rev-vdW-DF2//r2SCAN+rVV10 run on a-SiO2 with an OH site density of 4.1 sites/nm², reaction O-[C4H12NSi]* + Mo(NtBu)2(NMe2)2 → O-Mo(NtBu)2(NMe2)* + [C4H12NSi]NMe2 (Mo(NtBu)2(NMe2)2 = bis(tert-butylimido)bis(dimethylamido)molybdenum) at a full inhibitor layer of bis(dimethylamino)dimethylsilane (bound by SiMe2(NMe2)2 + H* → SiC4H12N* + C2H7N; 2.1 per nm²), 1.45 nm² periodic slab model (remark: not checked against measurements; from a constrained structure, not a true saddle; one patch of a glass that a learned potential made; the slab has a lower form) finished: energy of the transition state with respect to the separated reactants = 1.50 eV, Ea from the adsorbed state = 2.22 eV